We ran r2SCAN on a (0001) slab of rhombohedral Bi10Te3 [R-3m, #166] (terminated at a different atomic plane) and found that its work function is 4.05 eV.
We ran r2SCAN+rVV10 on a (201) slab of orthorhombic Sc4Bi3Te [Cmmm, #65] and found that its work function is 3.81 eV.
When a (130) slab of orthorhombic Nb3SiC [Cmcm, #63] is calculated with r2SCAN, the work function is 4.33 eV.
When a (211) slab of cubic Zr2TcCo [Fm-3m, #225] is calculated with r2SCAN, the work function is 3.53 eV.
We ran r2SCAN on a (102) slab of tetragonal LaPdSb2 [P4/nmm, #129] and found that its work function is 3.92 eV.
We ran r2SCAN on a (107) slab of tetragonal Hf3Cu4 [I4/mmm, #139] and found that its work function is 4.15 eV.
We ran r2SCAN+rVV10 on a (0001) slab of rhombohedral Ni3Bi2Se2 [R-3m, #166] (nonmagnetic calculation) and found that its work function is 4.36 eV.
We ran r2SCAN on a (110) slab of tetragonal Zr3Ga [I-4, #82] and found that its work function is 3.59 eV.
When a (211) slab of tetragonal CoGa2 [P4/mmm, #123] is calculated with r2SCAN, the work function is 4.53 eV.
We ran r2SCAN on the (10-17) surface of La2CCl [R-3m] and found that its work function is 2.38 eV.
When a (30-31) slab of hexagonal SrMg5 [P6/mmm, #191] is calculated with r2SCAN, the work function is 3.31 eV.
When a (105) slab of tetragonal Nb5V2 [I4/mmm, #139] is calculated with PBEsol, the work function is 4.49 eV.
When a (10-14) slab of rhombohedral Ag4Sn3Se8 [R-3m, #166] is calculated with r2SCAN+rVV10, the work function is 5.49 eV.
When a (101) slab of orthorhombic ErFeRu [Imma, #74] is calculated with r2SCAN+rVV10, the work function is 3.06 eV.
We ran r2SCAN on a (210) slab of tetragonal Zr5Al3 [I4/mcm, #140] and found that its work function is 3.99 eV. In the lab, Zr5Al3 (phase not stated) shows a work function of 3 eV (1550 K, approximate).
We ran r2SCAN on a (11-3) slab of monoclinic Ni5B2 [C2/c, #15] (nonmagnetic calculation) and found that its work function is 5.02 eV.
We ran r2SCAN+rVV10 on a (10-14) slab of rhombohedral Li3ZnGa6 [R-3m, #166] and found that its work function is 4.20 eV.
When a (111) slab of orthorhombic Y2AgS [Cmcm, #63] is calculated with r2SCAN, the work function is 3.11 eV.
When the (011) surface of NiBeP [Pnma] (no spin) is calculated with r2SCAN, the work function is 4.83 eV.
We ran r2SCAN on a (221) slab of orthorhombic Ni5Zn2Si [Cmmm, #65] (nonmagnetic calculation) and found that its work function is 4.95 eV.
We ran r2SCAN on a (10-17) slab of rhombohedral Hf2V3Co [R-3m, #166] (nonmagnetic calculation) and found that its work function is 3.74 eV.
When a (110) slab of tetragonal Sc5Te4 [I4/m, #87] is calculated with r2SCAN+rVV10, the work function is 3.33 eV.
When a (211) slab of tetragonal SrPd4Si2 [P4_2/mnm, #136] is calculated with r2SCAN, the work function is 3.50 eV.
We ran r2SCAN on a (102) slab of monoclinic LaPt2Ge2 [P2_1/c, #14] and found that its work function is 3.13 eV.
When a (101) slab of tetragonal MnGaAl2 [I4/mmm, #139] is calculated with r2SCAN, the work function is 4.34 eV.
We ran r2SCAN on the (100) surface of Co4Pt [I4/m] and found that its work function is 4.37 eV.
When the (112) surface of SrRhSn4 [Cmcm] is calculated with RPBE, the work function is 3.68 eV.
We ran r2SCAN on a (112) slab of tetragonal Fe5Ni3 [P4/mmm, #123] and found that its work function is 4.95 eV.
When a (10-13) slab of trigonal Fe3AlSi2 [P-3m1, #164] (nonmagnetic calculation) is calculated with r2SCAN, the work function is 4.76 eV.
We ran r2SCAN on the (123) surface of Pt5Zn6 [Immm] and found that its work function is 4.85 eV.
We ran r2SCAN on a (010) slab of monoclinic CaAu6 [C2/c, #15] and found that its work function is 3.93 eV.
When a (310) slab of monoclinic Sb3Te2S2 [C2/m, #12] is calculated with r2SCAN+rVV10, the work function is 4.34 eV.